First-principles data

crystal & space group & system & theory & remark & result \\
\hline
molybdenum (Mo) & Im3̄m & sheared along [1̄1̄1] on (112), cell otherwise free to relax & r²SCAN & - & minimum acoustic wave modulus ρv_min² (17.5% shear strain) 9.8 GPa \\
(2×1)-reconstructed Si(100) carrying one H on every dimer atom & - & etch step (*Si)Si(OH)3 + H2O(g) + NH3(g) → *SiH + NH3(g) + Si(OH)4(g) (H2O breaking the last Si-Si back bond, with NH3 as the proton's relay; once the site has reacted with 2 H2O), lateral cell area of 1.18 nm² & transition-state theory on r2SCAN+rVV10 & this method missed its lab check on barriers & common logarithm of the elementary-step rate constant in s⁻¹ at 25 °C, referenced to the adsorbed state 3.1; common logarithm of the elementary-step rate constant in s⁻¹ at 250 °C, referenced to the adsorbed state 6.7; common logarithm of the elementary-step rate constant in s⁻¹ at 600 °C, referenced to the adsorbed state 8.6 \\
cleavage of SiH₂CH₃* into CH₃* and SiH₂* on IrSi(011) terminated by Si (axis convention b < a < c) & - & - & RPBE//rev-vdW-DF2 & not checked against measurements & reaction energy for separately adsorbed reactants and products -0.23 eV \\
gas-phase reaction CH3CH2C(O)CHCHCCH → CH2C(O)CHCHCCH + CH3 & - & - & optB88-vdW//PBE0-D3(BJ) & not checked against measurements & molar reaction enthalpy at 298 K 331.4 kJ/mol \\
diamond-cubic Ge & Fd-3m & As on Ge's site next to P on Ge's site, in its lowest form at each charge & HSE06 & - & relaxation volume of the defect with charge 0 0.3 Å3; strain derivative of the formation energy in charge state 0 under tensile biaxial strain in the (001) plane -2 meV/%; minimum ∂E_form/∂ε over orientations, uniaxial tension along [110] with lateral relaxation, charge state 0 -35 meV/%; highest slope of formation energy vs. tensile strain among defect orientations, uniaxial stress along [110], charge 0 33 meV/% \\
wurtzite-structure GaN with 8.33% of its cation sites occupied by Lu & - & no applied stress, one SQS realization with cell contents Ga₄₄Lu₄N₄₈, uniformly poled (one domain) & r2SCAN+rVV10 & not checked against measurements & stress-form piezoelectric constant (e33) 1.03 C m⁻²; stress-form piezoelectric constant (e31) -0.49 C m⁻²; stress-form piezoelectric constant (e15) -0.30 C m⁻²; thin-film piezoelectric stress constant e31,f (clamped) -0.82 C m⁻² \\
antiparallel bilayer of Bi2Se3 on InSe in AbbA CbAcB stacking & - & site letters run upward, cations lowercase and anions uppercase, layers constrained to equal in-plane lattice constants & optB86b-vdW & not checked against measurements & valence band maximum with respect to the top-surface vacuum level -5.724 eV; E_C − E_vac,top -5.029 eV \\
gas-phase reaction HfCpCl3 + Si(NH2)4 → Hf(NH2)CpCl2 + SiCl(NH2)3 & - & second reactant: a molecular model of an amino group; surface modeled: silicon nitride & transition-state theory with Eckart tunneling on PBE0-D3(BJ)//ωB97X-D3(BJ) & not checked against measurements; the pair has a much lower bound form, so the molecule may stay on the site instead; another of the model's groups binds in the highest saddle, which may lie too low; overstated, as the saddle lies below the reactants & log₁₀[k_∞(100 °C)/(cm³ molec⁻¹ s⁻¹)] -14.8; log₁₀[k_∞(200 °C)/(cm³ molec⁻¹ s⁻¹)] -14.8; log₁₀[k_∞(300 °C)/(cm³ molec⁻¹ s⁻¹)] -15.2; log₁₀[k_∞(400 °C)/(cm³ molec⁻¹ s⁻¹)] -15.5 \\